Computed values

zinc metagermanate in Pnma, hole carriers by HSE06 with spin–orbit coupling → thermopower at room temperature for a doping level of 1e+18 cm⁻³ 730 μV K⁻¹, thermopower at room temperature for a doping level of 1e+19 cm⁻³ 532 μV K⁻¹, thermopower at room temperature for a doping level of 1e+20 cm⁻³ 336 μV K⁻¹, thermopower at room temperature for a doping level of 1e+21 cm⁻³ 155 μV K⁻¹
ordered Ba₀.₅Ca₀.₅Al in C2/m by r2SCAN meta-GGA → ρλ product along the least favorable axis 128 ×10⁻¹⁶ Ω m²
MnP4 in Cc, O on P's site, site 4a at 0.2 0.25 0.44, in the growth that favours it most by r2SCAN with HSE06 band edges → E_form (EF at midgap) 2.74 eV
Ti8MnPd3 in P4/mmm by r2SCAN meta-GGA → number of electrons per f.u. not assigned to any atom 0.42
vertical Cu₂WS₄/Bi₂Se₃ heterostructure of monolayers by HSE06 with a spin-orbit shift → theoretical band gap of Bi₂Se₃ 0.792 eV, theoretical band gap of Cu₂WS₄ 2.485 eV
MnNi9In2 in P4/mmm by r2SCAN with spin–orbit coupling → Mn orbital moment for magnetization along the c axis 0.015 Bohr magnetons, Mn orbital magnetic moment (spin quantization axis along a) 0.014 Bohr magnetons
MnNi₉Ga₂ in P4/mmm by r2SCAN with spin–orbit coupling → Mn orbital moment for magnetization along the c axis 0.013 Bohr magnetons, Mn orbital magnetic moment (spin quantization axis along a) 0.014 Bohr magnetons
TbOsB₂ in Pnma by r2SCAN meta-GGA → zz component of the Os electric-field-gradient tensor in its principal axis system 16.4 ×10²¹ V/m², asymmetry parameter of the electric field gradient at Os 0.75, magnitude of the Os quadrupole coupling constant 340 MHz, highest-frequency Os NQR line 185 MHz, zz component of the B electric-field-gradient tensor in its principal axis system 0.31 ×10²¹ V/m², asymmetry parameter of the electric field gradient at B 0.99
2H-tungsten disulfide, Ti-on-W substitution (Ti_W) by HSE06 hybrid DFT (remark: this method failed its lab check on such levels) → acceptor ionization energy (0/-) 0.24 eV
Sr₂ScTaS₆ in P2₁/c, hole carriers by HSE06 with spin–orbit coupling → maximum power factor per unit relaxation time (PF/τ) for Seebeck magnitudes ≥ 100 μV/K at room temperature 4.8 ×10¹⁰ W/(m K² s)
Tl₂IrF₆ in I4/mmm by r2SCAN meta-GGA → zz component of the Ir electric-field-gradient tensor in its principal axis system -41.1 ×10²¹ V/m², asymmetry parameter of the electric field gradient at Ir 0.00, magnitude of the Ir quadrupole coupling constant 811 MHz, highest-frequency Ir NQR line 406 MHz
BaMgAuAl₂ in Imm2, Mössbauer hyperfine parameters of 197Au by r2SCAN meta-GGA → ΔEQ(Au) 2.38 mm/s, zz component of the Au electric-field-gradient tensor in its principal axis system 22.4 ×10²¹ V/m², asymmetry parameter of the electric field gradient at Au 0.05